r2SCAN+D3(BJ) predicts that substitutional As on the S site (site 5 of 10) in rhombohedral ordered W₀.₈Mo₀.₂S₂ (space group R3m, rhombohedral) (1/30 substitution) has a substitution energy of 2.07 eV. MACE-MPA-0 (machine-learned potential) gives C substituting for N (site 6 of 7) in HfZr5TiN7 (space group Cm) (1 in 21) a substitution energy of 1.27 eV. r2SCAN+rVV10 gives substitutional Si on the P site (site 3 of 6) in orthorhombic In₃Ga₄P₆As (space group Imm2, orthorhombic) (1/12 substitution) a substitution energy of 1.91 eV. rVV10 gives substitutional Cl on the S site in trigonal ordered NbWS₀.₅Te₃.₅ (space group P3m1, trigonal) (1/4 substitution) a substitution energy of 0.69 eV. AM05 gives substitutional Sn on the Sb site in tetragonal ScSbO₄ (space group I4₁md, tetragonal) (1/4 substitution) (remark: doubtful: it includes the strain energy of another functional's geometry) a substitution energy of 1.07 eV. r2SCAN+D4 gives C substituting for N (site 1 of 2) in Ga5AlN2As4 (space group Cm) (1 in 6) a substitution energy of 1.68 eV. r²SCAN predicts that substitutional As on the P site (8-fold site) in orthorhombic MgY₂Rh₄P₃ (space group C222, orthorhombic) (1/9 substitution) has a substitution energy of 0.05 eV. SevenNet-0 (machine-learned potential) gives substitutional Pt on the Pd site (site 1 of 2) in orthorhombic Pd₂In (space group Pnma, orthorhombic) (1/16 substitution) a substitution energy of 0.11 eV. r2SCAN+SOC predicts that substitutional Na on the Hf site in tetragonal ordered Hf₀.₅Ti₀.₅Al (space group P4/mmm, tetragonal) (1/8 substitution) (remark: doubtful: it includes the strain energy of another functional's geometry) has a substitution energy of 2.13 eV. SevenNet-l3i5 (machine-learned potential) gives substitutional Sc on the Sr site in tetragonal ordered Sr₀.₅Ca₀.₅Ag (space group P4/mmm, tetragonal) (1/8 substitution) a substitution energy of 0.60 eV. GGA-PBEsol predicts that W substituting for Ti in TiFe3C (space group Pm-3m) (1 in 8) has a substitution energy of 1.40 eV. HSE gives substitutional Si on the Al site (site 1 of 4) in monoclinic Ga₂Al₂NP₃ (space group Pm, monoclinic) (1/8 substitution) a substitution energy of 1.28 eV. PET-OMat-S (machine-learned potential) gives substitutional Sb on the Sn site (site 2 of 3) in monoclinic CaPd₆Sn₆ (space group C2/m, monoclinic) (1/12 substitution) a substitution energy of 0.34 eV. optB88-vdW gives Cd substituting for Au (next to 7 Al) in CoAu3Al6 (space group P3m1) (1 in 12) (remark: doubtful: it includes the strain energy of another functional's geometry) a substitution energy of 1.86 eV. HSE gives substitutional Sn on the Ta site in tetragonal tantalum phosphide (TaP) (space group I4₁md, tetragonal) (1/18 substitution) (remark: doubtful: it includes the strain energy of another functional's geometry) a substitution energy of 5.18 eV. SevenNet-0 (machine-learned potential) gives substitutional Ta on the In site (7-fold site) in cubic Pd₃In₇ (space group Im3̄m, cubic) (1/28 substitution) a substitution energy of 1.48 eV. MS-PBEl gives substitutional As on the O site (2-fold site) in wolframite-type indium vanadate (space group P2/c, monoclinic) (1/16 substitution) (remark: doubtful: it includes the strain energy of another functional's geometry) a substitution energy of 3.73 eV. rVV10 gives substitutional Br on the S site (next to 1 Zn) in rhombohedral Zn₂In₂S₅ (space group R3m, rhombohedral) (1/20 substitution) a substitution energy of 0.28 eV. r2SCAN+rVV10 gives Pd substituting for Ir in La2Ir3Ga (space group R-3m) (1 in 12) a substitution energy of -0.18 eV. GGA-PBEsol gives Ti substituting for Zr in Zr2CoZn (space group P4/mmm) (1 in 16) a substitution energy of 0.10 eV. HSE gives substitutional Ge on the P site (next to 1 Al and 3 Ga) in rhombohedral Ga₂Al₃N₃P₂ (space group R3m, rhombohedral) (1/8 substitution) (remark: doubtful: it includes the strain energy of another functional's geometry) a substitution energy of 1.86 eV. r2SCAN+SOC gives substitutional Re on the Si site in tetragonal ditantalum silicide (Ta₂Si) (space group I4/mcm, tetragonal) (1/8 substitution) a substitution energy of 2.04 eV. r²SCAN gives substitutional Se on the Te site in cubic ordered Mg₀.₇₅Hg₀.₂₅Te (space group P4̄3m, cubic) (1/16 substitution) a substitution energy of -0.56 eV. GGA-PBEsol predicts that substitutional Ba on the La site in rhombohedral La₂Ru₃Co (space group R3̄m, rhombohedral) (1/8 substitution) has a substitution energy of 1.94 eV. r²SCAN predicts that substitutional Co on the Ir site in rhombohedral Y₂IrNi₃ (space group R3̄m, rhombohedral) (1/4 substitution) has a substitution energy of 1.63 eV. PET-OMat-S (machine-learned potential) gives substitutional Sr on the Ba site in hexagonal BaPtZn (space group P6₃/mmc, hexagonal) (1/8 substitution) a substitution energy of -0.13 eV. rVV10 gives substitutional Fe on the Ta site (next to 5 Se and 1 Te) in monoclinic ordered TaWSe₃.₅Te₀.₅ (space group Pm, monoclinic) (1/4 substitution) a substitution energy of 1.70 eV. HSE predicts that substitutional Ge on the C site (site 5 of 8) in monoclinic TaSiC₂ (space group Cm, monoclinic) (1/24 substitution) has a substitution energy of 3.34 eV. r²SCAN gives Ag substituting for Mg (site 1 of 2) in MgCdTe2 (space group R3m) (1 in 8) a substitution energy of 2.72 eV. GGA-PBEsol predicts that substitutional Ga on the Si site in cubic LaRhSi (space group P2₁3, cubic) (1/8 substitution) has a substitution energy of 0.95 eV. optB88-vdW gives substitutional Te on the B site in tetragonal Ta₃B₂ (space group P4/mbm, tetragonal) (1/12 substitution) (remark: doubtful: it includes the strain energy of another functional's geometry) a substitution energy of 5.71 eV. r²SCAN gives substitutional In on the Hg site in orthorhombic Ag₂HgSiS₄ (space group Pmn2₁, orthorhombic) (1/4 substitution) a substitution energy of -0.12 eV.